Formula & Space group & System & Functional & Result \\
\hline
Nb$_{3}$V$_{3}$Ge$_{2}$Si & P$\bar{6}$2m, no. 189 & magnetic ordering: ferromagnetic & r2SCAN & a-axis length 6.783 Å; c 3.456 Å; mass density 7.295 g/cm³; mean nearest-neighbor separation 2.551 Å \\
Ga$_{2}$CuPt$_{4}$La & C2/m, no. 12 & - & r2SCAN & a-axis length 7.376 Å; lattice constant b 4.253 Å; c 9.238 Å; mass density 13.35 g/cm³; mean nearest-neighbor separation 2.625 Å; lattice angle β of the conventional cell 105.5 deg \\
GaInPAs & Pmm2, no. 25 & - & HSE06 & a-axis length 4.074 Å; lattice constant b 4.082 Å; c 17.45 Å; mass density 4.985 g/cm³; mean nearest-neighbor separation 2.468 Å; d$_{min}$(In–first shell) 2.541 Å \\
AlCrGaInO$_{6}$ & R3, no. 146 & spin-parallel state & PBEsol & a-axis length 5.076 Å; c 13.42 Å; mass density 5.981 g/cm³; mean nearest-neighbor separation 1.940 Å \\
CuPdRh$_{6}$ & C2/m, no. 12 & (001) biaxial strain, ε = -0.75% & r2SCAN & a-axis length 8.417 Å; lattice constant b 11.30 Å; c 7.623 Å; mass density 12.09 g/cm³; mean nearest-neighbor separation 2.640 Å; d$_{min}$(Pd–first shell) 2.673 Å \\
Ga$_{2}$BN$_{3}$ & Imm2, no. 44 & under an applied pressure of 7.5 GPa & r2SCAN & a-axis length 2.922 Å; lattice constant b 8.810 Å; c 4.238 Å; mass density 5.853 g/cm³; mean nearest-neighbor separation 1.690 Å; d$_{min}$(N–first shell) 1.542 Å \\
WSe3 & P4/mbm & - & rev-vdW-DF2 & a-axis length 11.98 Å; c 3.881 Å; mass density 5.018 g/cm³; mean nearest-neighbor separation 2.312 Å; minimum distance from W to any other atom 2.270 Å \\
Sb$_{6}$S$_{2}$Se$_{2}$Te$_{5}$ & C2/m, no. 12 & - & r²SCAN+D3(BJ) & a-axis length 21.41 Å; lattice constant b 4.137 Å; c 10.48 Å; mass density 5.869 g/cm³; mean nearest-neighbor separation 2.850 Å; lattice angle β of the conventional cell 104.2 deg \\
Lu4Sc2IrO12 & P1 & - & r2SCAN & a-axis length 6.199 Å; lattice constant b 6.229 Å; c 6.292 Å; mass density 8.360 g/cm³; mean nearest-neighbor separation 2.034 Å \\
NiPt$_{4}$Fe$_{5}$ & P4/mmm, no. 123 & [001] axis strained uniaxially by -0.75% & PBEsol & a-axis length 2.665 Å; c 18.16 Å; mass density 14.40 g/cm³; mean nearest-neighbor separation 2.600 Å; d$_{min}$(Fe–first shell) 2.484 Å; longest Fe–neighbour distance in the first coordination sphere 2.665 Å \\
SnGe5SeTe5 & Cm & - & r2SCAN & a-axis length 23.27 Å; lattice constant b 4.197 Å; c 7.269 Å; mass density 5.891 g/cm³; mean nearest-neighbor separation 2.776 Å; lattice angle β of the conventional cell 107.8 deg \\
ordered HfS$_{1.2}$Te$_{0.8}$ & P3m1, no. 156 & (0001) biaxial strain, ε = +2.25% & r²SCAN+D3(BJ) & a-axis length 3.834 Å; c 30.98 Å; mass density 6.717 g/cm³; mean nearest-neighbor separation 2.645 Å; d$_{min}$(Hf–first shell) 2.546 Å; longest Hf–neighbour distance in the first coordination sphere 2.584 Å \\